Computed values

| crystal | space group | theory | calculated electronic band gap [eV] |
|---|---|---|---|
| Hf4AgLaBa2O12 | Pm, no. 6 | HSE06 | 5.09 |